Simulation summary

HSE06+D3 gives Hf2TiS3Se3 (R3) a volume of 23.0 Å³ per atom.
DFT (r2SCAN) predicts that indium selenide (In3Se4) (Fd-3m) has a volume of 27.7 Å³ per atom.
hybrid DFT (HSE06) gives GaAl7Sb4As4 (Pmm2) a volume of 26.0 Å³ per atom.
r2SCAN+rVV10 gives the Ti-Ni compound Ti3Ni5 (P4/mmm) a volume of 12.4 Å³ per atom.